First-principles data

An O atom (bonded to 1 In, 1 Ga and 1 Zn; 3.34 Å from the defect) at an O vacancy (charge 0; the missing O was bonded to 1 In, 1 Ga and 2 Zn; nearest metals Ga at 1.5 Å, In at 1.9 Å, Zn at 2.2 Å, Zn at 2.5 Å and In at 3.5 Å) in amorphous InGaZnO$_{4}$ generated with a cooling rate of 270 K/ps was studied in LAK on r2SCAN geometries (remark: such values missed their lab check; a learned potential made the glass), where its quadrupole coupling C_Q of ¹⁷O equals 5.21 MHz.